Computed values

When interstitial H in amorphous In-W oxide (In:W = 14:1) (156-atom sample no. 5, Fermi level at the conduction band minimum, against ½H2) is calculated with HSE06 hybrid DFT (remark: a learned potential made the glass; not checked against measurements), the formation energy at the most stable site in charge state +1 is -1.55 eV, the formation energy E_f at the most favorable site for charge -1, with the -1 state restricted to the hydride is 1.00 eV and the formation energy E_f at the most favorable site for OH with two neighboring trapped electrons at charge -1 is 0.15 eV.

When interstitial H in amorphous In-Ga-Sn oxide (In:Ga:Sn = 4:1:1) (155-atom sample no. 3, Fermi level at the conduction band minimum, against ½H2) is calculated with DD-PBE0 (remark: a learned potential made the glass; not checked against measurements), the formation energy at the most stable site in charge state +1 is -1.21 eV and the formation energy E_f at the most favorable site for charge -1, with the -1 state restricted to the hydride is 0.88 eV.

When oxygen vacancy in 1:4:1 amorphous In-Ga-Zn oxide (In:Ga:Zn cation ratio) (174-atom sample no. 6, Fermi level at the conduction band minimum, against ½O2) is calculated with HISS (remark: a learned potential made the glass; not checked against measurements), the formation energy at the most stable site in charge state +2 is 4.07 eV.

When amorphous indium silicon oxide (In:Si = 5:1 in atomic ratio) with interstitial hydrogen (155-atom sample no. 3, Fermi level at the conduction band minimum, against ½H2) is calculated with DD-PBE0 (remark: a learned potential made the glass; not checked against measurements; includes a lasting rearrangement of the glass), the formation energy E_f at the most favorable site for OH with two neighboring trapped electrons at charge -1 is -0.89 eV.